Q: What does non-spin-polarized r²SCAN+rVV10//rev-vdW-DF2 give for the reaction Mo(N(CH3)2)(NH2)* → Mo(N(CH3)2)(NH)* + H* on β-Mo2N(001) (remark: the same calculation in rev-vdW-DF2 missed its lab check; these minima needn't be the lowest)?
A: The forward reaction barrier relative to the local minimum directly before the TS is 1.178 eV and the reverse barrier from the local minimum just after the transition state is 1.262 eV.

Task: estimate the non-spin-polarized r²SCAN+rVV10//rev-vdW-DF2 result for the reaction cyclo[CCHCH2CHCHCHCHCH]* → cyclo[CCCH2CHCHCHCHCH]* + H* on θ-CuAl2(101) (remark: the same calculation in rev-vdW-DF2 missed its lab check; these minima needn't be the lowest).
Answer: forward reaction barrier relative to the local minimum directly before the TS 1.121 eV and reverse barrier from the local minimum just after the transition state 0.567 eV